trigonal In₆AsP₅ (P31m), +4.5% shear strain between [11-20] and [1-100]; hybrid DFT (HSE06); mean distance to the nearest neighbour: 2.551 Å; shortest distance from P to its first shell of neighbours: 2.536 Å; longest distance from P to its first shell of neighbours: 2.576 Å
orthorhombic GaCu₃S₆ (Cmmm); DFT (PBEsol) (remark: doubtful); mean distance to the nearest neighbour: 2.291 Å; lattice constant a: 9.547 Å; lattice constant b: 10.19 Å; lattice constant c: 3.552 Å; mean distance from the Ga site to its 8 nearest neighbours: 2.744 Å
orthorhombic LaCa₃Se₄ (Cmmm), on the lattice of Sr3LaSe4; DFT (r2SCAN); mean distance to the nearest neighbour: 3.097 Å; mean distance from the Ca site to its 6 nearest neighbours: 3.101 Å
Ga6AlN3As4 (Imm2), +3.38% shear strain between [010] and [001]; DFT (r2SCAN); mean distance to the nearest neighbour: 2.195 Å; shortest distance from As to its first shell of neighbours: 2.360 Å; longest distance from As to its first shell of neighbours: 2.406 Å
tetragonal Ni₅Pt₂Fe₂Mn (P4mm), -3.6% uniaxial strain along [001], other dimensions held; DFT (PBEsol); mean distance to the nearest neighbour: 2.458 Å; shortest distance from Fe to its first shell of neighbours: 2.415 Å; longest distance from Fe to its first shell of neighbours: 2.616 Å
trigonal AlCuNiTi (P-3m1), on the lattice of HfNiCuAl; DFT (r2SCAN); mean distance to the nearest neighbour: 2.491 Å; mean distance from the Ti site to its 14 nearest neighbours: 2.873 Å
WC-type NbN (P-6m2), +4.5% shear strain between [0001] and [11-20]; DFT (r2SCAN); mean distance to the nearest neighbour: 2.189 Å; shortest distance from N to its first shell of neighbours: 2.189 Å; longest distance from N to its first shell of neighbours: 2.275 Å
cubic CoCaNaH₆ (F-43m), on the lattice of NaSrCoH6; hybrid DFT (HSE06); mean distance to the nearest neighbour: 1.774 Å; mean distance from the Ca site to its 12 nearest neighbours: 2.572 Å
tetragonal Ag₆GeSO₈ (I4₁/amd), +3% shear strain between [100] and [001]; DFT (r2SCAN); mean distance to the nearest neighbour: 1.859 Å; shortest distance from S to its first shell of neighbours: 1.480 Å; longest distance from S to its first shell of neighbours: 1.484 Å
La2CrCu3P4 (P-4m2), on the lattice of La2CrIr3P4; DFT (r2SCAN); mean distance to the nearest neighbour: 2.553 Å; mean distance from the Cu site to its first shell of neighbours: 2.418 Å
rhombohedral Y₃Se₂ (R-3m), on the lattice of In3Se2; DFT (r2SCAN); mean distance to the nearest neighbour: 2.870 Å; mean distance from the Y site to its 6 nearest neighbours: 3.125 Å
orthorhombic Ru₃Nb₂Ti₃ (Cmmm), +4.5% shear strain between [010] and [100]; DFT (r2SCAN); mean distance to the nearest neighbour: 2.630 Å; shortest distance from Ru to its first shell of neighbours: 2.628 Å; longest distance from Ru to its first shell of neighbours: 2.756 Å